First-principles data

| crystal | space group | method | remark | me* [m_0] |
|---|---|---|---|---|
| Cs2ScAlF4Cl4 | I4/mmm | DFT (PBEsol) | doubtful | 5.28 |